Relaxed structures from a DFT study of the aqueous cleavage of the Si-H bond of SiH-H on an edge of a ten-atom cage cut from silicon and capped with H, as on a (100) face (a cluster model of silicon) by acid hydrolysis with H3O⁺; 3 further explicit waters

They can include metastable forms and fragments. Learned potentials proposed many of the starting structures.

The reactants' complex (25 H, 4 O and 10 Si atoms, charge +1, singlet), relaxed in B3LYP-D4 in a continuum of water:
39
pbc="F F F"
Si -3.655 -0.036 1.988
Si -3.712 -1.04 -0.133
Si -1.812 -2.392 -0.407
Si 0.14 -1.101 -0.206
Si 0.172 -0.137 1.934
Si -1.703 1.249 2.205
Si -1.669 2.914 0.549
Si -1.762 1.933 -1.582
Si -3.712 0.639 -1.774
Si 0.115 0.554 -1.871
H 0.068 -0.095 -3.211
O 4.235 -0.337 -0.11
O 3.322 2.032 0.335
O 3.441 -1.179 -2.412
O 3.506 -1.948 1.764
H -3.685 -1.085 3.046
H -4.854 0.829 2.169
H -4.943 -1.872 -0.264
H -1.808 -3.469 0.622
H -1.848 -3.043 -1.747
H 1.329 -1.984 -0.383
H 0.161 -1.214 2.963
H 1.411 0.663 2.133
H -1.665 1.884 3.554
H -2.826 3.834 0.734
H -0.422 3.719 0.675
H -1.763 3.001 -2.625
H -3.773 0.023 -3.129
H -4.913 1.504 -1.61
H 1.35 1.381 -1.81
H 3.907 -0.681 -1.015
H 3.838 0.59 0.065
H 4.25 -2.476 2.099
H 2.701 2.023 1.082
H 2.793 2.338 -0.42
H 4.176 -1.517 -2.95
H 2.824 -1.924 -2.33
H 2.857 -2.599 1.449
H 3.932 -0.982 0.622

The products' complex (25 H, 4 O and 10 Si atoms, charge +1, singlet), relaxed in B3LYP-D4 in a continuum of water:
39
pbc="F F F"
Si 0.822 0.414 3.879
Si 1.888 -0.134 1.859
Si 0.702 -1.878 0.83
Si -1.48 -1.167 0.339
Si -2.552 -0.612 2.356
Si -1.381 1.103 3.452
Si -1.322 3.01 2.085
Si -0.271 2.487 0.051
Si 1.918 1.736 0.44
Si -1.476 0.762 -0.991
H -0.616 3.071 -3.769
O -0.398 -3.888 -2.421
O 0.59 -1.675 -3.286
O 3.021 -1.347 -2.52
O -0.782 0.363 -2.48
H 0.818 -0.772 4.78
H 1.563 1.509 4.565
H 3.287 -0.576 2.131
H 0.626 -3.043 1.756
H 1.402 -2.32 -0.402
H -2.233 -2.25 -0.359
H -2.608 -1.82 3.225
H -3.95 -0.175 2.084
H -2.068 1.428 4.736
H -0.573 4.1 2.77
H -2.705 3.497 1.823
H -0.251 3.684 -0.839
H 2.733 2.824 1.048
H 2.554 1.362 -0.856
H -2.877 1.204 -1.238
H 0.197 -4.331 -1.794
H -1.22 -3.743 -1.923
H -1.091 2.791 -4.295
H 0.041 -0.894 -2.945
H 1.555 -1.551 -2.966
H 3.083 -0.672 -1.824
H 3.579 -1.016 -3.242
H -0.733 1.062 -3.155
H 0.207 -2.545 -2.904
